Calculated properties

We ran DFT (PBEsol) on V₂WSi₅Ge (space group C2, no. 5) and found that its density of states within about 0.4 eV of the Fermi energy is 0.418 states/eV per atom and its energy of mixing ΔE_mix (reference states: V₂WSi₆ and V₂WGe₆, both in space group C222) is 18.17 meV atom⁻¹.
When CuIn₂S₂Se₂ (space group C2, no. 5) is calculated with r2SCAN meta-GGA, the density of states within about 0.4 eV of the Fermi energy is 0.663 states/eV per atom.
When a neutral missing Sr atom in Sr₂Cu₄GeP₃ (space group P4̄m2, no. 115) (calculated in a cell of 40 atoms) is calculated with r2SCAN meta-GGA, the density of states within about 0.4 eV of the Fermi energy is 0.335 states/eV per atom.
We ran DFT (PBEsol) on Mo substituting for Os in Os2B3 (space group P63/mmc) (1 in 16) and found that its density of states within about 0.4 eV of the Fermi energy is 0.180 states/eV per atom.
When a neutral missing Ba atom (next to 8 Ba, 5 Ga and 2 Ge) in Ba₄Ga₃Ge (space group Pmm2, no. 25) (calculated in a cell of 32 atoms) is calculated with r2SCAN+D3(BJ), the density of states within about 0.4 eV of the Fermi energy is 0.776 states/eV per atom.
When NbMo3Se4Te4 (space group P3m1) is calculated with r2SCAN+rVV10, the density of states within about 0.4 eV of the Fermi energy is 0.309 states/eV per atom.
When NbRuNiAl (space group I4̄m2, no. 119) is calculated with SOGGA11, the density of states within about 0.4 eV of the Fermi energy is 0.671 states/eV per atom.
We ran DFT (PBEsol) on a neutral native Al interstitial in LaRuPd₂Al₄ (space group R3̄m, no. 166) (calculated in a cell of 32 atoms) and found that its density of states within about 0.4 eV of the Fermi energy is 0.436 states/eV per atom.
When a neutral Nb-on-Mo antisite in Nb6MoSn (space group Pm-3) (32-atom cell) is calculated with BEEF-vdW, the density of states within about 0.4 eV of the Fermi energy is 0.788 states/eV per atom.
When Pt₇Cu (space group Fm3̄m, no. 225) is calculated with vdW-DF3-opt2, the density of states within about 0.4 eV of the Fermi energy is 1.198 states/eV per atom.
We ran r2SCAN-L on a neutral missing Ga atom (site 3 of 3) in Sc₂RhGa₈ (space group Cmmm, no. 65) (calculated in a cell of 33 atoms) and found that its density of states within about 0.4 eV of the Fermi energy is 0.356 states/eV per atom.
We ran r2SCAN meta-GGA on TaW₂Mo (space group F4̄3m, no. 216) and found that its density of states within about 0.4 eV of the Fermi energy is 0.433 states/eV per atom.
When Ge at the Al position in Mo₅RuAl₂ (space group P4̄m2, no. 115) (site fraction 1/8) is calculated with r2SCAN meta-GGA, the density of states within about 0.4 eV of the Fermi energy is 0.546 states/eV per atom.
When MgSc₂InN (space group P4/mmm, no. 123) is calculated with HSEsol, the density of states within about 0.4 eV of the Fermi energy is 0.127 states/eV per atom.
We ran DFT (PBEsol) on a neutral missing P atom in Ba₄GeP (space group Fddd, no. 70) (calculated in a cell of 24 atoms) and found that its density of states within about 0.4 eV of the Fermi energy is 0.745 states/eV per atom.
When a neutral missing C atom (site 1 of 2) in Ti₃VC₃ (space group Cmcm, no. 63) (calculated in a cell of 28 atoms) is calculated with HISS, the density of states within about 0.4 eV of the Fermi energy is 0.263 states/eV per atom.